| compound | space group | theory | calculated band gap [eV] |
|---|---|---|---|
| rhombohedral LuTlSe2 | R-3m | HSE06+D3 | 1.4 |
| tetragonal MnCaF4 | I4/mcm | r²SCAN+U | 4.5 |